First-principles data

When melt-quenched amorphous (HfO2)0.614(Nb2O5)0.136(ZrO2)0.25 is calculated with r2SCAN+rVV10 (remark: a learned potential made the glass), the dens. is 7.303 g/cm^3, the Young's modulus is 123.039 GPa, the avg. CN of cations is 6.354, the average bond length d_avg is 2.086 angstrom and the ΔE_form is -3.467 eV/atom.
When melt-quenched amorphous (SiO2)0.857(Na2O)0.143 is calculated with r2SCAN+rVV10 (remark: a learned potential made the glass; this method failed its lab check; its conductivities tend to be low), the kAF (T = 100 K) is 0.457 W/m-K, the kAF (T = 150 K) is 0.624 W/m-K, the kAF (T = 200 K) is 0.737 W/m-K, the kAF (T = 250 K) is 0.819 W/m-K, the kAF (T = 400 K) is 0.966 W/m-K and the kAF (T = 500 K) is 1.02 W/m-K.
We ran r2SCAN+rVV10 on melt-quenched amorphous In10Ge21Sb29Se40 (remark: a learned potential made the glass) and found that its cv (harmonic, 100 K) is 0.200 J/(g K), its cv (harmonic, 150 K) is 0.231 J/(g K), its cv (harmonic, 200 K) is 0.245 J/(g K), its cv (harmonic, 250 K) is 0.252 J/(g K), its cv (harmonic, 300 K) is 0.256 J/(g K) and its cv (harmonic, 400 K) is 0.261 J/(g K).
We ran r2SCAN+rVV10 on an amorphous solid of 62.5% Al2O3, 37.5% P2O5 by moles (remark: a learned potential made the glass) and found that its cv (harmonic, 500 K) is 0.976 J/(g K) and its cv (harmonic, 600 K) is 1.04 J/(g K).
When melt-quenched amorphous (ZrO2)0.726(Ta2O5)0.172(Al2O3)0.102 is calculated with r2SCAN+rVV10 (remark: a learned potential made the glass), the cv (harmonic, 500 K) is 0.486 J/(g K) and the cv (harmonic, 600 K) is 0.504 J/(g K).
We ran r2SCAN meta-GGA on a-Pd40Cu20Ni20P20 (at.%) (remark: a learned potential made the glass) and found that its cv (harmonic, 100 K) is 0.209 J/(g K), its cv (harmonic, 150 K) is 0.263 J/(g K), its cv (harmonic, 200 K) is 0.291 J/(g K), its cv (harmonic, 250 K) is 0.306 J/(g K), its cv (harmonic, 300 K) is 0.316 J/(g K) and its cv (harmonic, 400 K) is 0.326 J/(g K).
When a-Ni80Al20 (at.%) is calculated with r2SCAN meta-GGA (remark: a learned potential made the glass; some cells are partly ordered; this method failed its lab check), the vibrational contribution to the thermal conductivity at room temperature is 0.92 W/m-K.
When melt-quenched amorphous (HfO2)0.726(Nb2O5)0.274 is calculated with r2SCAN meta-GGA (remark: a learned potential made the glass), the static relative permittivity is 21.449.